[DFT (r2SCAN)] SrCuSb(11-24) slab (No. 194): valence band maximum below the vacuum level = 3.55 eV